DFT results

crystal	theory	net moment [μB/atom]
BGO (Bi$_{4}$Ge$_{3}$O$_{12}$)	hybrid DFT (HSE06)	0.00